Computed values

| Compound | Symmetry | Case | Functional | Lowest optical phonon at the zone centre (negative if imaginary) [cm⁻¹] |
|---|---|---|---|---|
| W3Cu2 | I4/mmm, tetragonal | - | HSE06 | 104.4 |
| IrPt | P4/nmm, tetragonal | - | PET-OMat-S (machine-learned potential) | 81.36 |
| InAl3PSb3 | R3m, rhombohedral | -3% strain along the [11-20] axis, no transverse cell relaxation | HSE06 | 41.56 |
| Ba2SH2 | P-3m1, trigonal | - | LDA | 75.03 |
| Cd3HgSeTe3 | R3m, rhombohedral | - | r2SCAN | 19.58 |
| PbGe12Si3 | P3m1, trigonal | - | PET-OMAD-S (machine-learned potential) | 23.52 |
| Pb2AlTaO6 | Fm-3m, cubic | under 6 GPa | r2SCAN | 55.78 |
| RbPBr6 | C2/m, monoclinic | -1.5% isotropic strain within the (001) plane | PBEsol | 23.92 |